Nd-substituted GaN in the zinc blende structure, with a Nd cation site fraction of 8.33% (stress-free, one quasi-random Ga44Nd4N48 cell) was studied in r2SCAN+rVV10 (remark: not checked against measurements), where its lattice parameter a equals 4.567 angstrom.
Within PBE0-D3(BJ)/SMD//B3LYP-D4 with no outer waters, the aqueous conversion of [Fe(C4H5O4)(OH)(H2O)4]⁺ (octahedral, sextet, ligand bound by 1 carboxyl O, protonated at carboxyl O) to [Fe(C4H5O4)(OH)(H2O)3]⁺ (octahedral, sextet, ligand bound by 2 carboxyl O, protonated at carboxyl O) (balanced by liquid water; ligand, in any protonation state: succinate) (remark: not checked against measurements) is found to have a standard Gibbs energy change (ΔG°, 25 °C) of 5.7 kJ mol⁻¹.
The reaction O-[C8H11O2Si]* + Ru(EtCp)2 → O-Ru(EtCp)* + [C8H11O2Si]EtCp (Ru(EtCp)2 = bis(ethylcyclopentadienyl)ruthenium) at a full inhibitor layer of trimethoxy(phenyl)silane (bound by SiPh(OMe)3 + H* → SiC8H11O2* + CH4O; 2.1 per nm²) on amorphous SiO$_2$ with 4.1 OH/nm² (1.45 nm² cell, gas at 10 Pa) was studied in transition-state theory on r2SCAN+rVV10 (remark: not checked against measurements; a higher saddle may lie on the way; from a constrained structure, not a true saddle; one patch of a glass that a learned potential made; the slab has a lower form; with estimated vibrations), where its base-10 logarithm of the Arrhenius A factor for reaction from the adsorbed precursor state in s⁻¹ at 250 °C equals 11.1 and its log10 of the surface reaction rate constant relative to the adsorbed state, k in s⁻¹, T = 250 °C equals -26.8.
tungsten disilicide (WSi$_2$) (I4/mmm) (C11b structure, in tension along [100], other stresses relaxed) was studied in r2SCAN, where its lowest phonon frequency at 10% tensile strain (small-supercell wavevectors, translational modes excluded, negative if imaginary) equals 2.60 THz and its lowest phonon frequency at 12.5% tensile strain (small-supercell wavevectors, translational modes excluded, negative if imaginary) equals 1.44 THz.
Within RPBE//rev-vdW-DF2, CuCl adsorbed on the Cl-precovered Al-terminated θ-CuAl$_2$(001) surface (5.5 Cl atoms/nm²) (1.46 nm² cell) (remark: the same calculation in rev-vdW-DF2 missed its lab check on clean surfaces; the layer rearranges into a higher form than its reference, and a lower one may exist) is found to have an adsorption energy E$_{ads}$ (negative = bound) of -1.84 eV.
the vapor-phase elimination of atomic Cl from ICl$_3$ to give ICl$_2$ was studied in CCSD(T)//ωB97X-D3(BJ) (remark: not checked against measurements), where its ΔE$_{diss}$(0 K) equals 1.61 eV.
the aqueous-phase complexation reaction TaO(OH)$_3$(H$_2$O)$_2$ + C$_2$H$_5$NO$_2$ ⇌ Ta(C$_2$H$_4$NO$_2$)(OH)$_4$ + 2 H$_2$O (ligand, in any protonation state: acetohydroxamate) was studied in ωB97M-V/SMD//B3LYP-D4 with 12 explicit outer waters plus a DLPNO-CCSD(T) correction found without them (remark: not checked against measurements, and ωB97M-V/SMD's mean absolute error on binding constants is 1.8 log units), where its base-10 logarithm of the equilibrium constant at 25 °C equals 3.0.
Within TASK, Sn_In with added H near the a-HfO$_2$/a-In$_2$O$_3$ interface (0.3 Å into the amorphous In2O3 from interface 1) (remark: one site in one model; one charge is only metastable; the glass itself may hold the carrier; its depth differs with its charge; the same calculation in HSE06 missed its lab check) is found to have a (+2/+1) charge transition level above the a-In$_2$O$_3$ VBM of 2.80 eV and a (+2/0) charge transition level above the a-In$_2$O$_3$ VBM of 2.30 eV.
A silicon-for-niobium substitution in niobium trialuminide (Al$_3$Nb) (I4/mmm) (D022 structure) was studied in r2SCAN, where its defect relaxation volume (256-site supercell) equals 4.9 Å³, its minimum interatomic distance between the defect atom and Al equals 2.57 angstrom, its displacement of the Si defect atom from its site center equals 0.53 angstrom and its Bader charge of the Si defect atom equals -2.41 e.
the gas-phase dissociative electron attachment e⁻ + ZnH(NHtBu) → Zn(NHtBu)⁻ + H was studied in ωB97M-V//ωB97X-D3(BJ) (remark: not checked against measurements), where its 0 K thermochemical limit for the reaction equals 2.23 eV.
Pt on Si's site in 4H-SiC (P63mc) (on the hexagonal site of Si, net spin 2 μB at charge 0 and 3 μB at charge -1) was studied in HISS (remark: the spin is unsure; from an extrapolated curve; such barriers missed their lab check, and real ones can be far lower), where its classical barrier for hole capture at charge state -1 (configuration-coordinate diagram) equals 2.38 eV.
A15 V$_3$As (Pm-3n) (r2SCAN structure) was studied in HSE06 + Boltzmann transport with a constant mean free path (remark: the same calculation in r2SCAN missed its lab check; this method found a gap on its coarse mesh, which may be false), where its normal Hall coefficient at 295 K (low field, negative for n-type conduction) equals -1.03 ×10⁻¹⁰ m³/C.
A surface O atom (bonded to 2 Al, and to Si of the adsorbate; 0.2 Å above the adsorbate-free surface's top heavy atom) beside reacted SiH3(NiPr2) (split into C6H16NSi (on Al and O) and H (on Al)) on pristine α-Al$_2$O$_3$(0001) (coverage 0.73 per nm²) was studied in r2SCAN on r2SCAN+rVV10 geometries (remark: other products may be lower), where its O Bader charge (ground state) equals -1.67 e and its final-state Bader charge of O, including the core-hole charge equals -0.97 e.
polar orthorhombic (Pca21) ZrO2 with Y on 6.25% of the cation sites and compensating vacancies on 1.56% of the O sites (clamped to the polar phase's (001) plane at +1% biaxial strain, in its own lowest orientation, one quasi-random Zr30Y2O63 cell) was studied in HSE06 on r2SCAN+rVV10 geometries (remark: not checked against measurements), where its offset of the highest occupied level from that of the polar Pca2_1 film, aligned at the anions equals -0.01 eV and its anion-aligned conduction band edge, with the polar Pca21 film's conduction band edge as zero equals 0.02 eV.
Within optB88-vdW//r2SCAN+rVV10, pinacolborane adsorbed on pristine Cu(111) (0.88 nm² cell) (remark: not checked against measurements) is found to have a molecular adsorption energy, E(surface + molecule) − E(surface) − E(molecule) of -0.61 eV.
Within transition-state theory with Eckart tunneling on ωB97M-V//ωB97X-D3(BJ), the gas-phase protolysis Ir(CH2CHCH2)(CO)3 + CH3OH → Ir(CH3O)(CO)3 + CH3CHCH2 (remark: this method missed its lab check on rates) is found to have a log10 of the per-collision reaction probability at 100 °C in the high-pressure limit of -17.1, a log10 of the per-collision reaction probability at 200 °C in the high-pressure limit of -14.7, a log10 of the per-collision reaction probability at 300 °C in the high-pressure limit of -13.1 and a log10 of the per-collision reaction probability at 400 °C in the high-pressure limit of -11.9.
An In atom (neighbours O at 1.99, 2.05, 2.09 and 2.11 Å; nearest metal In at 3.21 Å; 3.85 Å from the defect) at interstitial H (charge +1; as a hydroxyl; nearest metals Ga at 2.4 Å, In at 2.7 Å, Ga at 3.3 Å, Zn at 3.5 Å and Ga at 3.7 Å) in low-density amorphous structure of InGaZnO$_4$ at 4.75 grams per cubic centimetre was studied in LAK on r2SCAN geometries (remark: such values missed their lab check, which had only other elements; a learned potential made the glass), where its ¹¹⁵In quadrupolar coupling constant C_Q equals -311 MHz and its η$_Q$ equals 0.71.
Within r2SCAN, fcc Rh Σ9 (221)[1-10] symmetrical tilt grain boundary with N impurity (one solute atom per 0.87 nm²) (remark: not checked against measurements; the host has moments that may be an artifact) is found to have a bulk-to-free-surface segregation energy of an interstitial solute in Rh, solute left as cleaved (negative ⇒ segregation favoured) of -2.09 eV.
the gas-phase reaction Sc(iPr)Cl2 → ScCl2 + iPr was studied in a collision-limit estimate on r2SCAN-D4//PBE0-D3(BJ) (remark: not checked against measurements), where its log10 of an upper bound on the high-pressure rate constant in s⁻¹ at 200 °C equals -8.2, its log10 of an upper bound on the high-pressure rate constant in s⁻¹ at 300 °C equals -3.5 and its log10 of an upper bound on the high-pressure rate constant in s⁻¹ at 400 °C equals -0.2.
Within scalar-relativistic r2SCAN, the Mg–Tl pair (neutral atoms, isolated) (lowest electronic state found, positive if the Tl end is positive) is found to have a dipole moment at R = 0.6 Å of 1.77 D, a dipole moment at R = 0.7 Å of 2.45 D, a dipole moment at R = 0.8 Å of 1.47 D, a dipole moment at R = 0.9 Å of 0.74 D, a dipole moment at R = 1 Å of -1.40 D and a dipole moment at R = 1.1 Å of -0.96 D.
Within r2SCAN molecular dynamics, the recoil ejection of O from the surface of bare amorphous HfO2 (kick along the outward normal to the O atom, which has 2 O-Hf bonds to the surface and is outermost, 1.19 nm² cell at 0 K, one trajectory after a recoil of 10.46 eV) (remark: a learned potential made the glass) is found to have a potential energy change at 4.93 fs of 1.78 eV, a potential energy change at 10.66 fs of 4.83 eV, a potential energy change at 16.67 fs of 6.89 eV, a potential energy change at 25.9 fs of 8.12 eV, a potential energy change at 36.91 fs of 8.71 eV and a potential energy change at 49.61 fs of 9.09 eV.
Within harmonic transition-state theory on optB88-vdW//rev-vdW-DF2, the reaction Ta(N(CH3)2)(NH3)* → Ta(N(CH3)2)(NH2)* + H* on N-terminated ε-TaN(10-11) (remark: the same calculation in rev-vdW-DF2 missed its lab check on barriers) is found to have a log₁₀ of the forward rate constant k$_f$ (s⁻¹) at 200 °C of 5.7, a log₁₀ of the forward rate constant k$_f$ (s⁻¹) at 300 °C of 6.8, a log₁₀ of the forward rate constant k$_f$ (s⁻¹) at 400 °C of 7.6 and a lg(k$_{rev}$/s⁻¹) at 300 °C, site-normalised, unit coverages of -6.1.
the protonolysis reaction RhCl(CO)$_2$(g) + N$_2$H$_4$(g) → Rh(NH$_2$NH)(CO)$_2$(g) + HCl(g) was studied in ωB97M-V//ωB97X-D3(BJ) (remark: this method missed its lab check on transition metals' reaction enthalpies), where its ΔH$_{rxn}$ at 298 K equals -4.6 kJ mol⁻¹, its ΔG$_r$ at 1 bar and 100 °C equals 6.1 kJ mol⁻¹, its ΔG$_r$ at 1 bar and 200 °C equals 8.7 kJ mol⁻¹, its ΔG$_r$ at 1 bar and 300 °C equals 11.2 kJ mol⁻¹ and its ΔG$_r$ at 1 bar and 400 °C equals 13.5 kJ mol⁻¹.
Within r2SCAN, P at the W Σ3 (111) symmetric tilt GB with [1-10] tilt axis (bcc) (one solute atom per 0.70 nm²) (remark: this method missed its lab check) is found to have a solute segregation energy to the lowest-energy site from a substitutional site in bulk W (negative if bound) of -2.90 eV.